Q: What does r2SCAN give for a (1 0 0)-oriented Fe5Ga3 surface [I4/mmm]?
A: The work function is 4.13 eV.

Q: What does r2SCAN give for LiNbVMoB6 [Pnma]?
A: The bulk modulus is 252 GPa.